Calculated properties

| crystal | theory | remark | result |
|---|---|---|---|
| O vacancy with two H inside, in amorphous InZnO (cation ratio In:Zn = 1:5) | HSE06 | a learned potential made the glass; not checked against measurements; in r2SCAN it would probably ionise first at some sites; a larger cell would probably lower r2SCAN's barrier at most sites | between-site standard deviation of the lowest one-step barrier height ΔE‡ for converting a pair of M–H species to H₂ (net charge 0) 0.25 eV |
| an O vacancy holding two H in amorphous In-Ga-Zn oxide (In:Ga:Zn = 2:1:3) | HISS | a learned potential made the glass; not checked against measurements | standard deviation among sites of the lowest barrier to a single H jump between cations, q = 0 0.66 eV |
| O-vacancy defect in amorphous InGaZnO₄ | DD-PBE0 | a learned potential made the glass; not checked against measurements; in r2SCAN it would probably ionise first at most sites; a larger cell would probably lower r2SCAN's barrier at most sites | σ_sites of the minimum single-hop vacancy hopping barrier, q = 0 0.62 eV |
| a-In-Zn-O (In:Zn = 2:1) containing an H_i defect | HISS | a learned potential made the glass; not checked against measurements; only 9 of 32 sites gave a value; in r2SCAN it would probably ionise first at most sites; a larger cell would probably lower r2SCAN's barrier at most sites | standard deviation over sites of the lowest single-hop barrier, charge -1, from H on metal to a hydroxyl 0.39 eV |
| vacant O site in amorphous In–Ga–Zn oxide (In:Ga:Zn = 4:2:3) | r²SCAN | a learned potential made the glass; not checked against measurements | σ_sites of the minimum single-hop vacancy hopping barrier, q = +2 0.33 eV |
| a-In-Zn-O (In:Zn = 1:2) containing an H_i defect | HISS | a learned potential made the glass; not checked against measurements; only 5 of 28 sites gave a value; in r2SCAN it would probably ionise first at some sites; a larger cell would probably lower r2SCAN's barrier at most sites | standard deviation over sites of the lowest single-hop barrier, charge -1, from H on metal to a hydroxyl 0.14 eV |
| amorphous indium gallium zinc oxide (In:Ga:Zn = 3:2:1 in atomic ratio) with interstitial hydrogen | r²SCAN | a learned potential made the glass; not checked against measurements; in r2SCAN it would probably ionise first at some sites | standard deviation among sites of the lowest barrier to a single H jump between cations, q = -1 0.38 eV |
| single H trapped at an O vacancy in amorphous Ga–Zn–O with an Ga:Zn cation ratio of 2:1 | HSE06 | a learned potential made the glass; not checked against measurements | standard deviation over sites of the lowest single-hop barrier, charge +1, from H on metal to a hydroxyl 0.32 eV; standard deviation among sites of the lowest barrier to a single H jump between cations, q = +1 0.65 eV |
| amorphous indium gallium zinc oxide (In:Ga:Zn = 2:3:1 in atomic ratio) with interstitial hydrogen | HSE06 (relaxed in HSE06) | a learned potential made the glass; not checked against measurements; only 13 of 32 sites gave a value; in r2SCAN it would probably ionise first at some sites; a larger cell would probably lower r2SCAN's barrier at some sites | standard deviation over sites of the lowest single-hop barrier, charge -1, from H on metal to a hydroxyl 0.35 eV |
| oxygen vacancy in amorphous mixed Ga–Zn oxide, metal ratio Ga:Zn = 1:5 | HISS | a learned potential made the glass; not checked against measurements | σ_sites of the minimum single-hop vacancy hopping barrier, q = +2 0.46 eV |
| single H trapped at an O vacancy in amorphous In–Zn–O with an In:Zn cation ratio of 5:1 | HISS | a learned potential made the glass; not checked against measurements; only 10 of 21 sites gave a value; in r2SCAN it would probably ionise first at most sites | standard deviation among sites of the lowest barrier to a single H jump between cations, q = +1 0.63 eV |
| O vacancy filled by one H in amorphous In₂O₃ | r²SCAN | a learned potential made the glass; not checked against measurements; in r2SCAN it would probably ionise first at some sites | standard deviation over sites of the lowest single-hop barrier, charge +1, from H on metal to a hydroxyl 0.28 eV |
| a-In-Ga-O (In:Ga = 1:2) containing an H_i defect | r²SCAN | a learned potential made the glass; not checked against measurements; in r2SCAN it would probably ionise first at some sites | standard deviation among sites of the lowest barrier to a single H jump between cations, q = -1 0.35 eV |
| vacant O site in amorphous In–Ga–Zn oxide (In:Ga:Zn = 1:4:1) | HISS | a learned potential made the glass; not checked against measurements | σ_sites of the minimum single-hop vacancy hopping barrier, q = +2 0.40 eV |
| a-Ga-Zn-O (Ga:Zn = 1:1) containing an H_i defect | r²SCAN | a learned potential made the glass; not checked against measurements | SD over sites of the lowest one-hop proton transfer barrier to another O, charge state +1 0.28 eV |
| interstitial H in amorphous In-Ga-Zn oxide (In:Ga:Zn = 2:1:1) | HISS | a learned potential made the glass; not checked against measurements | SD over sites of the lowest one-hop proton transfer barrier to another O, charge state +1 0.31 eV |
| single H trapped at an O vacancy in amorphous Ga–Zn–O with an Ga:Zn cation ratio of 5:1 | HSE06 (relaxed in HSE06) | a learned potential made the glass; not checked against measurements | standard deviation over sites of the lowest single-hop barrier, charge +1, from H on metal to a hydroxyl 0.26 eV; standard deviation among sites of the lowest barrier to a single H jump between cations, q = +1 0.53 eV |
| a-In-Zn-O (In:Zn = 1:1) containing an H_i defect | DD-PBE0 | a learned potential made the glass; not checked against measurements; only 6 of 28 sites gave a value; in r2SCAN it would probably ionise first at some sites; a larger cell would probably lower r2SCAN's barrier at most sites | standard deviation over sites of the lowest single-hop barrier, charge -1, from H on metal to a hydroxyl 0.20 eV |
| one H atom captured in an O vacancy in a-InGaZnO_x (In:Ga:Zn = 3:1:2) | HSE06 (relaxed in HSE06) | a learned potential made the glass; not checked against measurements; in r2SCAN it would probably ionise first at some sites | standard deviation over sites of the lowest single-hop barrier, charge +1, from H on metal to a hydroxyl 0.44 eV; standard deviation among sites of the lowest barrier to a single H jump between cations, q = +1 0.45 eV |
| amorphous indium gallium zinc oxide (In:Ga:Zn = 2:1:2 in atomic ratio) with interstitial hydrogen | HSE06 | a learned potential made the glass; not checked against measurements; only 4 of 28 sites gave a value; in r2SCAN it would probably ionise first at some sites; a larger cell would probably lower r2SCAN's barrier at most sites | standard deviation over sites of the lowest single-hop barrier, charge -1, from H on metal to a hydroxyl 0.22 eV |
| single H trapped at an O vacancy in amorphous In–Zn–O with an In:Zn cation ratio of 1:3 | HSE06 (relaxed in HSE06) | a learned potential made the glass; not checked against measurements; in r2SCAN it would probably ionise first at some sites | standard deviation over sites of the lowest single-hop barrier, charge +1, from H on metal to a hydroxyl 0.29 eV |
| one H atom captured in an O vacancy in a-InGaZnO_x (In:Ga:Zn = 1:3:6) | HSE06 | a learned potential made the glass; not checked against measurements | standard deviation over sites of the lowest single-hop barrier, charge +1, from H on metal to a hydroxyl 0.32 eV; standard deviation among sites of the lowest barrier to a single H jump between cations, q = +1 0.57 eV |
| vacant O site in amorphous In–Ga–Zn oxide (In:Ga:Zn = 1:1:2) | r²SCAN | a learned potential made the glass; not checked against measurements | σ_sites of the minimum single-hop vacancy hopping barrier, q = +2 0.30 eV |
| one H atom captured in an O vacancy in a-InGaZnO_x (In:Ga:Zn = 1:1:4) | DD-PBE0 | a learned potential made the glass; not checked against measurements; in r2SCAN it would probably ionise first at some sites | standard deviation over sites of the lowest single-hop barrier, charge +1, from H on metal to a hydroxyl 0.19 eV; standard deviation among sites of the lowest barrier to a single H jump between cations, q = +1 0.66 eV |